Calculations on the elementary step MoO2(C2H5)Cl* + H* → MoO2Cl* + C2H6* on Mo(110) with optB88-vdW//rev-vdW-DF2 (remark: the same calculation in rev-vdW-DF2 missed its lab check; further bonds break past the saddle) yield a reaction barrier referenced to the separately adsorbed reactants of 1.13 eV.
Calculations on cyclo[CCH(O)CH2CH2CHCH]_ad + O_ad → cyclo[CCH(O)CH2CHCHCH]_ad + OH_ad on the (10-11) surface of Ru with RPBE//rev-vdW-DF2 yield a reaction barrier referenced to the separately adsorbed reactants of 1.37 eV.
With r2SCAN+rVV10//rev-vdW-DF2, we obtain for the reaction cod* + O* → cyclo[CH2CH2CHCHCH2CHCHCH]* + OH* on Rh(211) (cod: 1,5-cyclooctadiene) (remark: the same calculation in rev-vdW-DF2 missed its lab check; the slab's lower magnetic state isn't used) a reaction barrier referenced to the separately adsorbed reactants of 1.51 eV.